DFT results

When a slab cut parallel to the (110) plane of In<sub>2</sub>CuAu<sub>3</sub> (about 8 Å thick, with Ga for the outermost In) is calculated with DFT (PBEsol), the N(E) within ~0.2 eV of E<sub>F</sub> is 0.362 states/eV per atom.
We ran DFT-LDA on Cu3Au-type MnPt<sub>3</sub> and found that its N(E) within ~0.2 eV of E<sub>F</sub> is 0.874 states/eV per atom, its near-E<sub>F</sub> spin polarization is 25.52 % and its largest local spin magnetic moment μ<sub>spin</sub> is 3.821 μ_B. When it is measured, the ordered moment is 3.64 μB (Cu3Au type, for Mn, ordered state).
We ran vdW-DF-cx on CuIr (R-3m) and found that its N(E) within ~0.2 eV of E<sub>F</sub> is 1.159 states/eV per atom and its average band velocity magnitude at E<sub>F</sub> is 3.745 10⁵ m/s.
When a 2D slab of WNbS<sub>4</sub> (Pm) (1 layer) is calculated with r2SCAN meta-GGA, the N(E) within ~0.2 eV of E<sub>F</sub> is 0.445 states/eV per atom.
When SnIn<sub>4</sub>(010) surface (C2/m) (3.6 Å film) is calculated with DFT-LDA (remark: doubtful), the N(E) within ~0.2 eV of E<sub>F</sub> is 0.404 states/eV per atom.
When the (11-20) surface of PtSeTe (P3m1) (9.8 Å film) is calculated with DFT (PBEsol), the N(E) within ~0.2 eV of E<sub>F</sub> is 0.301 states/eV per atom.
We ran DFT (PBEsol) on CoRe<sub>3</sub>(10-10) surface (P6<sub>3</sub>/mmc) (9.2 Å film) and found that its N(E) within ~0.2 eV of E<sub>F</sub> is 0.856 states/eV per atom.
We ran revPBE on L11 PdPt(11-20) surface (R-3m) (5.5 Å film) and found that its N(E) within ~0.2 eV of E<sub>F</sub> is 1.871 states/eV per atom.
We ran r2SCAN meta-GGA on ordered Hf<sub>0.5</sub>Zr<sub>0.5</sub>(11-20) surface (P-6m2) (7.9 Å film) (remark: doubtful) and found that its N(E) within ~0.2 eV of E<sub>F</sub> is 0.685 states/eV per atom.
When NbSe<sub>2</sub> (P6<sub>3</sub>/mmc) is calculated with r2SCAN meta-GGA, the N(E) within ~0.2 eV of E<sub>F</sub> is 0.844 states/eV per atom.
We ran optB88-vdW on CoPtGeSi (Pmc21) and found that its N(E) within ~0.2 eV of E<sub>F</sub> is 0.253 states/eV per atom.
When RuTi (Pm-3m) is calculated with DFT (PBEsol), the N(E) within ~0.2 eV of E<sub>F</sub> is 0.253 states/eV per atom and the average band velocity magnitude at E<sub>F</sub> is 7.514 10⁵ m/s.